Calculated properties

Within an independent-particle absorption spectrum (r2SCAN+rVV10, shifted to HSE06's gap), DyS6Sb3 (P21/m) (remark: 4f levels left out) is found to have a maximum theoretical power conversion efficiency (PCE) of a solar absorber layer 30 nm thick of 5.5 %, a calculated energy of the absorption threshold above the fundamental gap of 0.48 eV, a birefringence Δn at 589 nm of 0.411 and a n(589 nm) of 3.47.